Calculated properties

r²SCAN+rVV10 predicts that trigonal HfS2 (space group P-3m1) (1T, tension along [0001], other stresses relaxed) has a distance between the Hf-S neighbours that the load stretches most (at 0% tensile strain) of 2.540 Å, a distance between the Hf-S neighbours that the load stretches most (at 1% tensile strain) of 2.540 Å, a distance between the Hf-S neighbours that the load stretches most (at 2.5% tensile strain) of 2.541 Å, a distance between the Hf-S neighbours that the load stretches most (at 5% tensile strain) of 2.542 Å, a distance between the Hf-S neighbours that the load stretches most (at 7.5% tensile strain) of 2.542 Å and a distance between the Hf-S neighbours that the load stretches most (at 8.8% tensile strain) of 2.542 Å.